DFT results

## La₂Y₂Pt₂O (I4/mmm)
SevenNet-l3i5 (machine-learned potential) results
heat of formation: -1.5 eV atom⁻¹

## Sr₂HfSnO₆ (C2/m)
DFT-r2SCAN results
heat of formation: -3.1 eV atom⁻¹